Computed values

Q: What does DFT-PBEsol give for ordered Ga0.5In0.25Al0.25P in P3m1 (P3m1 configuration, 20% heteroatomic pairs)?
A: The energy relative to the P3m1 ordering with 40% unlike pairs is -1.563 meV per atom.

Task: estimate the DFT-r2SCAN result for ordered Mg0.5Cd0.25Zn0.25O in P3m1 (P3m1 configuration, 10% heteroatomic pairs) (remark: doubtful: it includes the strain energy of another functional's geometry).
Answer: energy relative to the P3m1 ordering with 40% unlike pairs 5.063 meV per atom